| Formula | Space group | Functional | Result |
|---|---|---|---|
| ScRhIrSn | I-4m2 | DFT (r2SCAN) | unscreened plasma energy of free electrons 5.06 eV; least unscreened plasma energy over polarisations 2.38 eV; lowest plasmon 14.06 eV; sunlight absorbed by an opaque piece 45 %; daylight through a 10 nm film 25 %; width of hyperbolic range 0.88 eV |
| Sc2FePt | P4/mmm | DFT (r2SCAN) | unscreened plasma energy of free electrons 5.59 eV; least unscreened plasma energy over polarisations 4.93 eV; lowest plasmon 12.73 eV; plasmonic quality −ε1/ε2 at 633 nm 0.25; sunlight absorbed by an opaque piece 40 %; daylight through a 10 nm film 35 % |
| Sc3Zn4Ga4 | Immm | DFT (r2SCAN) | unscreened plasma energy of free electrons 4.61 eV; least unscreened plasma energy over polarisations 3.92 eV; lowest plasmon 14.41 eV; sunlight absorbed by an opaque piece 42 %; daylight through a 10 nm film 23 %; width of hyperbolic range 0.00 eV |
| LaNiPdAl5 | Imm2 | DFT (r2SCAN) | unscreened plasma energy of free electrons 4.91 eV; least unscreened plasma energy over polarisations 4.41 eV; lowest plasmon 14.60 eV; sunlight absorbed by an opaque piece 41 %; daylight through a 10 nm film 19 %; width of hyperbolic range 0.00 eV |
| La4Zn3 | R-3m | DFT (r2SCAN) | unscreened plasma energy of free electrons 3.14 eV; lowest plasmon 11.67 eV; plasmonic quality −ε1/ε2 at 633 nm 0.22; sunlight absorbed by an opaque piece 38 %; daylight through a 10 nm film 24 %; width of hyperbolic range 0.00 eV |
| ZrTaS4 | P2/m | r²SCAN+rVV10 | unscreened plasma energy of free electrons 3.39 eV; least unscreened plasma energy over polarisations 1.08 eV; lowest plasmon 1.27 eV; width of clear window above plasmon 0.21 eV; sunlight absorbed by an opaque piece 63 %; daylight through a 10 nm film 40 % |
| Pd3Au5 | Cmmm | DFT (r2SCAN) | unscreened plasma energy of free electrons 6.53 eV; least unscreened plasma energy over polarisations 6.42 eV; lowest plasmon 23.43 eV; plasmonic quality −ε1/ε2 at 633 nm 0.40; sunlight absorbed by an opaque piece 35 %; daylight through a 10 nm film 30 % |
| Sc4AuC2P | P-6m2 | DFT (r2SCAN) | unscreened plasma energy of free electrons 2.68 eV; least unscreened plasma energy over polarisations 0.49 eV; lowest plasmon 12.55 eV; sunlight absorbed by an opaque piece 51 %; daylight through a 10 nm film 18 %; width of hyperbolic range 0.04 eV |